DFT results

Ba4PuNb3O12 (space group Im-3m, no. 229) was studied in r2SCAN+U, where its E_f equals -3.2 eV/atom.
Within r²SCAN, HfPd5Zn (space group P4/mmm, no. 123) is found to have a Fermi-level DOS including spin-orbit effects of 0.35 per eV per atom.
Zr2Mn3Ru (space group Cmcm, no. 63) was studied in r²SCAN, where its nearest-neighbour spacing d(Mn–Mn) equals 2.52 Å, its minimum manganese–ruthenium bond distance d_min equals 2.60 Å and its minimum zirconium–ruthenium bond distance d_min equals 2.99 Å.
Within r2SCAN+U+rVV10, Cs3KCr2Br9 (space group P-3m1) is found to have a Cs 5p electron count per atom (filled states) of 6.0, a normalized first moment of the occupied Cs 5p projected density of states about the VBM of -7.97 eV, a K 3p electron count per atom (filled states) of 6.0, a normalized first moment of the occupied K 3p projected density of states about the VBM of -13.28 eV, a Cr 3d electron count per atom (filled states) of 4.6 and a normalized first moment of the occupied Cr 3d projected density of states about the VBM of -2.88 eV.
Within r2SCAN+rVV10, La4PCl5 (space group C2/m, no. 12) is found to have a Cl 3p electron count per atom (filled states) of 5.3 and a Cl 3p-band center vs. EF (occupied states) of -6.12 eV.
Within r²SCAN, Sc2HfZr4Ti (space group P4/mmm, no. 123) is found to have a plasma frequency of 2.74 eV, a root-mean-square Fermi velocity of 2.22 ×10⁵ m/s, an electrical resistivity times electron MFP of 16.2 ×10⁻¹⁶ Ω m², a smallest principal plasma frequency of 2.28 eV, a maximum plasma frequency of 2.94 eV and a ρλ product along the best axis of 14.2 ×10⁻¹⁶ Ω m².
C16H9ClO4 (space group P-1, no. 2) was studied in r2SCAN+rVV10, where its hole mass 9° off the (010) normal equals 4.6 m0 and its effective mass of holes at 11° to the bc-plane normal equals 20 m0.
Hf3Zr2Al (space group Cmmm) was studied in r²SCAN, where its colour parameter L* equals 79, its color coordinate a* equals 2, its CIELAB b* (+ yellow, − blue) equals 2 and its C*ab equals 3.